r²SCAN+rVV10 run on Si(110):H with one H on every top-layer Si atom, after uptake of 0.8 HF per nm², lateral cell area of 1.25 nm² (remark: a rebuilt layer, which a real surface needn't reach; from a provisional projection) finished: mean ICOHP of the intact back bonds to Si before the modification (surface Si bonded to 1 F of the added atoms) = -5.58 eV, mean ICOHP of the intact back bonds to Si after the modification (surface Si bonded to 1 F of the added atoms) = -5.59 eV